transition-state theory on HSE06-D3(BJ)//r2SCAN+rVV10 gives the reaction O-H* + Ru(EtCp)2 → O-Ru(EtCp)* + EtCpH (Ru(EtCp)2 = bis(ethylcyclopentadienyl)ruthenium) at a full inhibitor layer of pivalic acid (bound by tBuCOOH + OH* → C5H9O2* + H2O; 0.7 per nm²) on methylated amorphous SiO2 (a model of SiOCH), with 2.8 Si-CH3 and 1.4 OH per nm² (1.45 nm² cell, gas at 10 Pa) (remark: not checked against measurements; one patch of a glass that a learned potential made; the slab may have a lower form; with estimated vibrations) an Arrhenius activation energy referenced to the adsorbed state at 250 °C of 2.62 eV, a log10 of the first-order rate constant for reaction of the adsorbed species, in s⁻¹, at 250 °C of -12.0, a log10 of the backward rate constant (s⁻¹) at 250 °C of 7.6, an Ea for desorption of the gaseous product (Arrhenius, 250 °C) of 1.12 eV, a log10 k in s⁻¹ for the product desorption step at 250 °C of 8.5 and a log10 of the reactive sticking coefficient at 250 °C of -23.3.